{"compound": "ZnGa2Al3", "space_group": "No. 2", "method": "r2SCAN", "number of electrons in occupied 3p states per Al atom": 2.1, "band center ε_3p − EF of occupied Al states [eV]": -4.71}
{"compound": "BaAl2TiO6", "space_group": "C2/c", "method": "r2SCAN", "Vzz at the Ba nucleus [×10²¹ V/m²]": 15.0, "(Vxx − Vyy)/Vzz at the Ba site": 0.06, "magnitude of the Ba quadrupole coupling constant [MHz]": 85.4, "position of the highest-frequency peak in the barium NQR spectrum [MHz]": 42.7, "Vzz at the Al nucleus [×10²¹ V/m²]": 0.73, "(Vxx − Vyy)/Vzz at the Al site": 0.50}
{"compound": "Hf5Al3C", "space_group": "No. 193", "method": "r2SCAN", "real part of the relative permittivity at 633 nm": -2.1, "ε2 at 633 nm": 19}
{"compound": "CsPd(SO4)2", "space_group": "No. 12", "method": "HSE06", "largest magnitude of the magnetisation integrated over one Pd-centred atomic sphere [μB]": 0.65}
{"compound": "CaMo6Te6", "space_group": "No. 174", "method": "r²SCAN+rVV10", "minimum Mo–Mo interatomic distance [angstrom]": 2.62, "dNN(Mo–Te) [angstrom]": 2.81, "dNN(Ca–Te) [angstrom]": 3.30}
{"compound": "TlPu2F8", "space_group": "No. 12", "method": "r²SCAN+U", "dNN(Pu–F) [angstrom]": 2.30, "dNN(Tl–F) [angstrom]": 2.87}
{"compound": "Hf2ZrGaN", "space_group": "No. 63", "method": "r2SCAN", "mean Bader charge on hafnium atoms [e]": 1.25, "mean Bader charge on zirconium atoms [e]": 1.23, "mean Bader charge on gallium atoms [e]": -1.73, "mean Bader charge on nitrogen atoms [e]": -2.00}
{"compound": "LaInAl3", "space_group": "No. 74", "method": "r2SCAN", "hyperbolic bandwidth [eV]": 0.00, "average interband ε₂ between 800 and 2500 nm": 56}
{"compound": "Pd5GaAs", "space_group": "No. 123", "method": "r2SCAN", "mean Bader charge on palladium atoms [e]": -0.17, "mean Bader charge on gallium atoms [e]": 0.69, "mean Bader charge on arsenic atoms [e]": 0.15}
{"compound": "TlZnCrF6", "space_group": "P312", "method": "r²SCAN+U", "electron density-of-states effective mass [m_0]": 2.4, "NC (300 K) [per cm³]": 9.1e+19, "splitting between the lowest CB and the next like-spin CB [eV]": 0.29, "separation between the spin-up and spin-down conduction band minima [eV]": 0.93, "effective hole mass [m_0]": 3.7, "hole DOS effective mass [m_0]": 3.5}
{"compound": "Y3ScIn12", "space_group": "P4/mmm", "method": "r2SCAN", "Drude plasma energy ħΩ_p [eV]": 5.84, "√⟨v_F²⟩ [×10⁵ m/s]": 8.01, "ρλ [×10⁻¹⁶ Ω m²]": 12.6, "minimum plasma frequency [eV]": 5.84, "largest principal plasma frequency [eV]": 5.85, "ρ0λ along the best axis [×10⁻¹⁶ Ω m²]": 12.6}
{"compound": "LaIr2Al5", "space_group": "No. 71", "method": "r2SCAN", "number of electrons in occupied 3p states per Al atom": 2.1, "band center ε_3p − EF of occupied Al states [eV]": -3.57}